Simulation summary

- amorphous oxide of In and Ga in the atomic ratio 1:2, Ga atom (bonded to 4 O at 1.82 to 1.89 Å), quenched, defect-free, sample ID 3: LAK on r2SCAN geometries (remark: such values missed their lab check; a learned potential made the glass) C_Q(⁷¹Ga) 20.3 MHz
- SiO2(101) (α-cristobalite) with 4.9 F nm⁻², ligand transfer F* + SiF2Cl2 → Cl* + SiF3Cl, which hands Cl to a top Si atom (originally bonded to 3 O and 1 F), 1.63 nm² supercell: rev-vdW-DF2//r2SCAN+rVV10 (remark: not checked against measurements) E_ads of the reactant prior to reaction (more negative = stronger binding) -0.28 eV, overall reaction energy, separated reactants to separated products -0.03 eV, final-state energy before desorption, relative to the separated reactants -0.17 eV, ΔE_des of the gaseous product 0.14 eV
- indium phosphide (InP), vacancy-Si pair (Vac_P–Si_In), charge +1, spin 1/2, about Cs symmetry, nucleus: In with 4 P at 2.54 to 2.61 Å, 4.03 Å from the atom with the most spin, mean of 2 alike: r2SCAN on HSE06 geometries (remark: the isotropic part lacks core polarization; in a test radical the isotropic part was over 25% off the all-electron value) ¹¹⁵In isotropic hyperfine constant 173 MHz, anisotropic ¹¹⁵In hyperfine interaction constant b (A∥ = a + 2b) 14.7 MHz
- reaction Mo(C6H6)2(g) + 8/3 SiH3Cl(g) → MoSi2(s) + 2 C6H6(g) + 2/3 SiCl4(g) + 4 H2(g): rev-vdW-DF2 (remark: this method missed its lab check, putting depositions too far uphill) electronic contribution to the reaction energy -3.37 eV, ΔG_rxn (200 °C, each gas at 1 bar) -4.98 eV, ΔG_rxn (300 °C, each gas at 1 bar) -5.29 eV, ΔG_rxn (400 °C, each gas at 1 bar) -5.60 eV
- zinc oxide (ZnO), H-Cu pair (H_i–Cu_Zn), spin magnetic moments of 1 and 0 μB in charge states +1 and 0, respectively: r2SCAN (remark: such barriers missed their lab check, and real ones can be far lower) classical electron capture barrier at charge +1 from the configuration coordinate diagram 0.02 eV, Marcus barrier for electron capture in charge state +1 0.02 eV, classical hole trapping barrier from configuration-coordinate potential energy curves, defect charge 0 before capture 0.00 eV, hole capture barrier from Marcus theory (initial charge state 0) 0.00 eV
- aqueous oxidation of the Si-As bond of SiH2(OH)-AsH2 (a cluster model of arsenic-doped silicon) by H2O2 with HF, extra explicit H2O: 3, etchant: 1 M and preassociated, oxidation: multistep: ωB97M-V/SMD//B3LYP-D4 (remark: this method missed its lab check) Eel(reactant complex) − Eel(separated reactants) -31.2 kJ/mol, electronic energy of INT (adduct) relative to infinitely separated reactants 42.2 kJ/mol, electronic energy of the second transition state relative to the separated reactants (As-O forms, Si-As breaks, O-O breaks and 2 H transfers) 46.7 kJ/mol, ΔE_elec of the product complex vs. separated reactants -428.0 kJ/mol
- amorphous indium gallium zinc oxide with an atomic ratio of In:Ga:Zn = 3:2:1, O atom (bonded to 4 In at 2.12 to 2.50 Å), quenched, defect-free, sample ID 6: LAK on r2SCAN geometries (remark: such values missed their lab check; a learned potential made the glass) NQCC C_Q for ¹⁷O 3.65 MHz
- bare Ru(0001), band of the Ru-F stretch of F bonded to Mo and Ru (mixed with the antisymmetric Mo-F stretch of F bonded to Mo and Ru; 3 modes per cell) at the reacting site after the step MoF6 → MoF5* + F*, 1.0 nm² cell: rev-vdW-DF2 (remark: not checked against measurements; the product may have lower forms) IR intensity per cell from the dynamic dipole normal to the surface 13 km/mol
- bare monoclinic HfO2(001), ordered monolayer of the phosphonic acid C6H2F5O3P (R-PO(OH)2 → RPO3H* + H*, R = pentafluorophenyl, H* on a surface anion), 3.79 molecules per nm², 2 per cell: rev-vdW-DF2 (remark: this kind of calculation missed its lab check; such tilts were far too large; protons moved, so the layer isn't quite the equation's product; includes a rearrangement of the surface) mean tilt angle θ of the tails relative to the surface normal 22.5 degrees
- aluminum nitride (AlN), Mg-Hf pair (Mg_Al–Hf_Al), charge -1, spin 1/2, about Cs symmetry, nucleus: N with 4 Al at 1.87 to 1.91 Å, 3.66 Å from the atom with the most spin, mean of 2 alike: HSE06 smallest-magnitude principal value of the ¹⁴N hyperfine tensor 14.0 MHz, ¹⁴N A-tensor eigenvalue of intermediate magnitude 14.1 MHz, largest-magnitude principal component of the nitrogen-14 hyperfine interaction 17.0 MHz, core contribution to A_iso(¹⁴N) -0.55 MHz
- aqueous cleavage of the Si-C bond of SiF3-C≡CH (a cluster model of a low-k film, as made or after a plasma) by OH⁻, 3 additional explicit H₂O, etchant at 1 mol L⁻¹, associative reaction path: r2SCAN-D4/SMD//B3LYP-D4 (remark: this method missed its lab check) ΔGRC relative to isolated reactants (T = 25 °C) 25.1 kJ/mol, Gibbs free energy of the first intermediate (adduct) relative to the separated reactants at 25 °C -83.0 kJ/mol, Gibbs energy of the second transition state relative to the separated reactants (Si-C breaks, 25 °C) -3.9 kJ/mol, Gibbs free energy of the second intermediate (bond cleaved, new group on the central atom) relative to the separated reactants at 25 °C -21.5 kJ/mol, ΔG of the product complex vs. separated reactants (25 °C) -135.9 kJ/mol
- intermediate in the aqueous oxidation of the Si-H bond of Si(OH)-H on an edge of a ten-atom cage cut from silicon and capped with H, as on a (100) face (a cluster model of silicon) by H2O2 with NH3, 3 further explicit waters, etchant at 1 mol/L, its parts already together, multistep oxidation; at this point: adduct: ωB97M-V/SMD//B3LYP-D4 Si-H Wiberg bond order (bond to the leaving group) 0.89, IAO atomic charge at the Si centre 0.78 e, IAO charge on the leaving H -0.17 e
- GaN(10-10), with one NH2 on each top Ga and one H on each top N, band of the Ga-N stretch of NH2 bonded to Ga (4 modes per cell) at the reacting site before the step N-H* + HfCl4 → N-HfCl3* + HCl, 1.0 nm² cell: r2SCAN+rVV10 minimum harmonic wavenumber among the band's modes 587 cm-1, harmonic vibrational frequency of the band's highest mode 605 cm-1
- gas-phase reaction AlCl3(py) → AlCl3 + pyridine, py: pyridine: a collision-limit estimate on ωB97M(2)//PBE0-D3(BJ) (remark: not checked against measurements) log10(k∞,max/s⁻¹) at 200 °C -0.6, log10(k∞,max/s⁻¹) at 300 °C 2.7
- ZrO2:C in the monoclinic P21/c phase, C on 3.12% of the anion sublattice, compensating V_O on 3.12% of sites, fully relaxed Zr32C2O60 supercell: r2SCAN (remark: not checked against measurements) shortest cell edge in the pseudocubic setting 5.175 Å, intermediate pseudocubic lattice parameter 5.222 Å, long-axis lattice parameter of the pseudocubic cell 5.355 Å
- free-standing (100) slab of polar orthorhombic (Pca21) Hf0.5Zr0.5O2 with 6 cation layers, polar axis c, Hf and Zr in alternate planes, 1×2 cell, bare, doped with 1 La for Hf and 1 F for O per 51 Å² cell, dopants in the second cation layer at the face with the lower vacuum level before doping: LDA on r2SCAN+rVV10 geometries (remark: the same calculation in r2SCAN+rVV10 missed its lab check) segregation energy relative to the film center (negative if favorable) -0.644 eV per La
- aqueous [Ce(C2H6O7P2)(H2O)6]⁺, capped square antiprismatic, doublet, ligand bound by 1 alcohol OH and 2 phosphoryl O, protonated at coordinated alcohol O and phosphoryl O ×2; ligand, in any protonation state: 1-hydroxyethane-1,1-diphosphonate: B3LYP-D4/C-PCM with 12 explicit outer waters ⟨r(Ce–O_phosphoryl)⟩ 2.495 Å, mean bond length from Ce to the ligand's alcohol OH 2.747 Å, Ce–water bond distance (avg.) 2.632 Å, total number of HBs donated to the outer solvating waters 14, number of hydrogen bonds accepted from outer-sphere water molecules 10
- reduced-density amorphous InGaZnO4 (ρ = 5.24 g cm⁻³), O atom (bonded to 1 In, 1 Ga and 1 Zn; 3.09 Å from the defect) at an O vacancy with one H 2.4 Å away (charge -1; as H on metal; the missing O was bonded to 1 Ga and 2 Zn; the metals nearest to the vacant site are Zn at 1.5 Å, Ga at 1.6 Å, Zn at 1.6 Å, Zn at 3.5 Å and Ga at 3.6 Å): r2SCAN (remark: not checked against measurements; a learned potential made the glass; metals trap two of the electrons, and in HSE06 such forms are almost never as stable as charge +1; without the cell's charged background, about 0.2 eV higher per unit of positive charge; with the core hole its sign may differ) initial-state O 1s core-level binding energy shift relative to the O average in the defect-free film -0.11 eV, initial-state ΔBE(O 1s) vs. the same atom without the defect -0.06 eV
- gaseous MeNHNH2, name: methylhydrazine: binary-encounter-Bethe (BEB) theory on G0W0 levels//ωB97X-D3(BJ) (remark: not checked against measurements) total electron-impact ionization cross section Q_ion(10 eV) 0.0482 Å², total electron-impact ionization cross section Q_ion(12 eV) 0.473 Å², total electron-impact ionization cross section Q_ion(15 eV) 1.17 Å², total electron-impact ionization cross section Q_ion(20 eV) 2.85 Å², total electron-impact ionization cross section Q_ion(30 eV) 5.49 Å², total electron-impact ionization cross section Q_ion(50 eV) 7.84 Å²
- interstitial C near the interface of SiO2 on the polar faces of 4H-SiC (model 3), 5.0 Å into the amorphous SiO2 from interface 2, the C face, (000-1), of 4H-SiC against SiO2, bonded to 1 O + 1 Si at charge +2, bonded to 1 O + 2 Si at charge -2, Fermi level at the VBM of 4H-SiC, against graphite: HSE06 (remark: one site in one model; includes a wider rearrangement of the stack; the defect moves or rebonds away from this site; not checked against measurements) formation energy for a defect charge of -2 12.29 eV
- initially bare cubic TaN(100), after adsorbing 10.4 H per nm², 0.77 nm² cell: RPBE//r2SCAN+rVV10 (remark: a rebuilt layer, which a real surface needn't reach; the slab may be too thin; the starting surface has a lower form) vacuum level relative to the Fermi level 3.63 eV, Φ(modified) − Φ(unmodified) 0.69 eV
- non-crystalline ZrO$_{2}$, reaction Zr-O + H2S → Zr-SH + H-O of one molecule with one Zr-O bond, breaking one 2.01 Å bond, chosen for its low saddle-point energy, between an attacked Zr with 6 O ligands and a leaving O linking 3 Zr at 99° and 151° to the bond: r2SCAN on r2SCAN+rVV10 geometries (remark: barely checked against measurements; a learned potential made the glass; other bonds change too; probably about 0.2 eV too low, to judge by coupled cluster on molecules; the search is unsure in glasses with a metal; the highest of 2 saddles; includes the molecule's move from another atom, where it may react more easily; next to no barrier is left with zero-point energy; the attacked bond doesn't fully break; a higher saddle may lie on the way) activation energy relative to the molecule's lowest-energy state next to the bond 0.03 eV
- W2N (fcc metal with ordered N in half of its octahedral holes)(001) / hcp Ru(0001) junction, layers listed bottom to top, 5:15 commensurate supercell, up to 1.8% strain, close-packed directions misaligned by 4° between successive crystals: r2SCAN + Landauer transport (remark: this method missed its lab check on sharp joins of pure metals; an idealized interface; may not be converged; it has moments that may be an artifact) RA product 1.74 fΩ m², mode-averaged reflection probability of electrons injected from the bottom W2N electrode 48.5 %, mean electron reflection probability for incidence from the upper Ru 78.5 %, Landauer–Büttiker conductance per unit area 0.3650 ×10¹⁵ S/m²
- atomic H adsorbed on Al-terminated θ-CuAl2(001) precovered with 10.9 H per nm², 1.83 nm² cell: optB88-vdW//rev-vdW-DF2 (remark: the same calculation in rev-vdW-DF2 missed its lab check on clean surfaces; the clean surface's cell may differ in width) E_ads − E_ads(clean surface), positive if weaker 0.18 eV
- cubic indium(III) oxide, substitutional Se on the O site (Se_O), spin magnetic moments of 1 and 0 μB in charge states +5 and +4, respectively: DD-r2SCAN (remark: it has rearranged away from the named sites; one charge is never the lowest (negative U); an unsure charge correction; such values missed their lab check) emission linewidth at 0 K for electron capture by the +5 charge state 0.43 eV
- interstitial Si near the interface of SiO2 on Si3N4, 1.8 Å into the amorphous SiO2 from interface 1, bonded to 1 N + 2 O + 1 Si at charge +2, bonded to 2 O + 2 Si at charge 0: HSE06 (remark: one site in one model; a metastable level; includes a wider rearrangement of the stack; the defect moves or rebonds away from this site; this method missed its lab check; includes rebonding) optical (vertical) transition level ε_opt(+1→0) with respect to the valence band maximum of amorphous Si3N4 3.05 eV, lattice relaxation energy following the vertical +1 → 0 transition 1.71 eV, mass-weighted atomic displacement on charge capture or emission, ΔQ (+1/0) 16.3 amu^½ Å
- 4H-silicon carbide in P63mc, No. 186, vacancy-Ti pair (Vac_C–Ti_Si), most favourable atomic arrangement for each defect charge: HSE06 (remark: not checked against measurements) double donor level (+2/+1) above Ev 0.86 eV, pressure coefficient of ε(+2/+1) − EV -4 meV/GPa, rate of change with pressure of EC − ET for the (+2/+1) level 6 meV/GPa
- an O vacancy with added 2 H near the interface of Al2O3 on GaN(0001), 0.8 Å into the amorphous Al2O3 from interface 1, the Ga face, (0001), of GaN against Al2O3: HISS (remark: one site in one model; a metastable level in HSE06; the passivant doesn't stay bonded at the defect; a nearby site is lower; a lower state of another sort isn't counted; the same calculation in HSE06 missed its lab check) Et − Ev (+4/+3), GaN 2.02 eV
- RuTi in Pm-3m, No. 221, Os impurity, element-rich limits at μi = μi(pure element) or where a vacancy formation energy reaches zero, other compounds neglected: PBEsol on r2SCAN geometries (remark: the same calculation in r2SCAN missed its lab check; may not be converged with the cell's size; this route is in doubt) equilibrium Ea for Ti-vacancy-assisted diffusion from the ground-state site, Ru-rich 6.25 eV, Q (V_Ti mechanism, equilibrium, Ti-rich, from the most stable site) 10.78 eV
- Ti_Zn-doped Zn2SnO4 (P4122) at 6.25% site fraction, 1.5×10²¹ Ti/cm³, periodic supercell, dopant charge state q = 0, site next to 6 O, undoped r2SCAN cell parameters, site point group 2, SOC not included: LAK on r2SCAN geometries (remark: not checked against measurements) total magnetization per dopant atom 1.01 μB, μ(Ti) 0.88 μB, mag. moment on the atoms bonded to Ti -0.03 μB
- Ge(001) 2×1 surface without co-adsorbates, reaction AsH2* → AsH* + H* (decomposition of an adsorbed fragment; the group's H moves to a surface Ge atom that is three or more bonds from its site, and its As atom bonds to a surface Ge atom that is two bonds from its site) at the two atoms of one dimer (Ge-AsH2 and Ge-H), 2.56 nm² supercell: HSE06-D3(BJ)//r2SCAN+rVV10 (remark: not checked against measurements) E_rxn to the product, at the best site located -0.20 eV
- amorphous indium gallium zinc oxide with an atomic ratio of In:Ga:Zn = 1:1:4, Zn atom (bonded to 4 O; 3.76 Å from the defect) at interstitial H (charge -1; as a hydroxyl; nearest metals Zn at 2.3 Å, Zn at 2.5 Å, Zn at 2.5 Å, Zn at 2.6 Å and Ga at 2.9 Å): r2SCAN (remark: such values missed their lab check; a learned potential made the glass; it may ionize in a larger cell; metals trap two of the electrons, and in HSE06 such forms are almost never as stable as charge +1; includes a lasting rearrangement of the glass) ⁶⁷Zn NMR quadrupolar coupling parameter C_Q -20.4 MHz, electric field gradient asymmetry parameter 0.79